Calculated properties

At the r2SCAN level, the complex formed by a substitutional Sn impurity at the Ga site and a substitutional Zn impurity at the Ga site in beta-gallium sesquioxide in C2/m (Ga site (6 × O, 1.94–2.07 Å), q = 0) (remark: such values missed their lab check) shows an O 1s BE shift vs. the defect-free crystal in the initial-state approximation (single atom 3.4 Å from the defect centre, 3rd highest in value of 3 environments at this distance) of -0.50 eV, an initial-state O 1s core-level binding energy shift relative to the pristine crystal for an atom 3.4 Å from the defect center (2nd highest value among 3 inequivalent site types at that distance) of -0.39 eV and an average O 1s BE shift vs. the defect-free crystal in the initial-state approximation (2 atoms 3.4 Å from the defect centre, highest-valued of 3 groups at this distance) of 0.42 eV. According to r2SCAN, the complex formed by a substitutional Zn impurity at the Cu site and a substitutional Zn impurity at the Cu site in cuprite (red copper oxide) (defect charge of 0) (remark: such values missed their lab check) has an initial-state O 1s BE shift vs. the perfect crystal (avg. of 4 atoms, 2.6 Å from defect center) of -0.29 eV. According to r2SCAN, the complex formed by a substitutional Zr impurity at the Hf site and F at an interstitial site in monoclinic hafnium(IV) oxide (defect charge of -1) (remark: such values missed their lab check) has an initial-state O 1s core-level shift (CLS, binding-energy scale) from pristine bulk for one atom in the shell 3.0 Å from the defect center, higher in value of the shell's 2 site classes of -0.14 eV, an O 1s E$_B$(defective) − E$_B$(pristine) in the initial-state picture for an atom 3.1 Å from the defect centre of -0.21 eV, an O 1s E$_B$(defective) − E$_B$(pristine) in the initial-state picture for an atom 3.2 Å from the defect centre of -0.26 eV, an O 1s E$_B$(defective) − E$_B$(pristine) in the initial-state picture for an atom 3.3 Å from the defect centre of -0.35 eV, an O 1s E$_B$(defective) − E$_B$(pristine) in the initial-state picture for an atom 3.4 Å from the defect centre of -0.19 eV and an O 1s E$_B$(defective) − E$_B$(pristine) in the initial-state picture for an atom 3.7 Å from the defect centre of -0.34 eV. At the r2SCAN level, the complex formed by a substitutional Y impurity at the Zr site and an O vacancy defect in zircon-type ZrSiO$_4$ (defect charge of +1) (remark: such values missed their lab check) shows an initial-state O 1s BE shift vs. the perfect crystal (avg. of 2 atoms, 3.3 Å from defect center) of 0.40 eV, an initial-state O 1s BE shift vs. the perfect crystal (avg. of 2 atoms, 3.4 Å from defect center) of 0.17 eV, a Si 2p E$_B$(defective) − E$_B$(pristine) in the initial-state picture for an atom 3.5 Å from the defect centre of 0.71 eV, an O 1s E$_B$(defective) − E$_B$(pristine) in the initial-state picture for an atom 3.6 Å from the defect centre of 0.76 eV, an O 1s E$_B$(defective) − E$_B$(pristine) in the initial-state picture for an atom 3.9 Å from the defect centre of 0.46 eV and an O 1s E$_B$(defective) − E$_B$(pristine) in the initial-state picture for an atom 4.5 Å from the defect centre of 0.41 eV. At the r2SCAN level, Ca on Al's site next to La on Al's site in alpha-Al2O3 in R-3c (charge -1) (remark: such values missed their lab check) shows an initial-state O 1s core-level binding-energy shift relative to the perfect crystal (single atom 3.0 Å from the defect center, lower value of the 2 inequivalent sites at that distance) of -1.20 eV, an initial-state O 1s core-level shift (CLS, binding-energy scale) from pristine bulk for one atom in the shell 3.0 Å from the defect center, higher in value of the shell's 2 site classes of -0.87 eV, an initial-state O 1s core-level binding-energy shift relative to the perfect crystal (single atom 3.4 Å from the defect center, lower value of the 2 inequivalent sites at that distance) of -0.68 eV, an initial-state O 1s core-level shift (CLS, binding-energy scale) from pristine bulk for one atom in the shell 3.4 Å from the defect center, higher in value of the shell's 2 site classes of -0.01 eV, an initial-state O 1s core-level binding-energy shift relative to the perfect crystal (single atom 3.6 Å from the defect center, lower value of the 2 inequivalent sites at that distance) of -1.14 eV and an initial-state O 1s core-level shift (CLS, binding-energy scale) from pristine bulk for one atom in the shell 3.6 Å from the defect center, higher in value of the shell's 2 site classes of -0.76 eV. According to r2SCAN, the complex formed by a substitutional Y impurity at the Hf site and an O vacancy defect in hafnon (hafnium(IV) silicate) (defect charge of +1) (remark: such values missed their lab check) has an O 1s E$_B$(defective) − E$_B$(pristine) in the initial-state picture for an atom 4.9 Å from the defect centre of 0.53 eV, an O 1s E$_B$(defective) − E$_B$(pristine) in the initial-state picture for an atom 5.2 Å from the defect centre of 1.41 eV and a Si 2p E$_B$(defective) − E$_B$(pristine) in the initial-state picture for an atom 6.3 Å from the defect centre of 0.60 eV.